DFT results

crystal  space group  case  theory  result
RbAu4In2 intermetallic  I4/mcm, No. 140  (101) surface, d_slab = 6.0 Å  PBEsol  surface energy 0.65 J/m2
ordered In1.5Al0.5O3  R3, No. 146  neutral Cu interstitial, pure-element reservoirs, 40-atom supercell  PBE  defect formation energy 3.51 eV